DFT results

compound	symmetry	system	theory	V/N [A^3/atom]
Kr	Fm-3m	at 8 GPa	DFT-LDA	26
hexagonal Y6CoBiSb	No. 174	-	DFT (r2SCAN)	27